Simulation summary

HSE06@PBE predicts that an ultrathin sheet of BiSb$_5$Se$_9$ (+0.8% in-plane uniaxial strain perpendicular to the shortest lattice vector) has a calculated band gap of 1.00 eV. mBJ gives tetragonal AlLu$_2$O$_6$Sc (space group I4/m) a mean electron mass of 0.98 electron masses.